RPBE//rev-vdW-DF2 predicts that conversion of surface-bound cyclo[C(CHCH₂)CCCHCH] to cyclo[C(CHCH)CCCHCH] by O adatoms, with OH* as co-product, on Ru(101̄5) (remark: not checked against measurements) has a ΔrE for separately adsorbed species of 0.52 eV. optB88-vdW//rev-vdW-DF2 gives BCl(a) + H(a) → HCl(a) + B(a) on Mo(110) (remark: not checked against measurements) a ΔrE for separately adsorbed species of 1.78 eV.